Calculated properties

Crystal, Symmetry, Theory, Formation energy per atom [eV per atom], experiment
Pd1 Pt1 Sn8, No. 21, GGA-PBEsol, -0.31, -
Ga1 In2 P3, No. 119, PET-OMAD-S (machine-learned potential), -0.25, -
KNaTaNbO6, Pmmm, GGA-PBEsol, -2.67, -
tantalum pentoxide, No. 65, GGA-PBEsol, -2.89, "Ta2O5 (β): formation enthalpy = -489 kcal/mol (powder, 298.15 K, combustion bomb calorimetry)"